Calculated properties

[rev-vdW-DF2 with spin-orbit coupling] stack of two MoSSe monolayers with opposing dipoles (Se-Mo-S/S-Mo-Se) in the AbA BcB arrangement, out-of-plane pressure of 1 GPa, stacking labeled bottom to top, anions in uppercase (remark: not checked against measurements): energy spacing between the highest and second-highest valence bands at K = 96 meV, interlayer electrostatic potential difference (top minus bottom, averaged over each layer's atoms) = -89.7 mV
[rev-vdW-DF2 with spin-orbit coupling] stack of two WSSe monolayers with opposing dipoles (Se-W-S/S-W-Se) in the AbA BcB arrangement, out-of-plane pressure of 4 GPa, stacking labeled bottom to top, anions in uppercase (remark: not checked against measurements): energy spacing between the highest and second-highest valence bands at K = 140 meV, interlayer electrostatic potential difference (top minus bottom, averaged over each layer's atoms) = -125.4 mV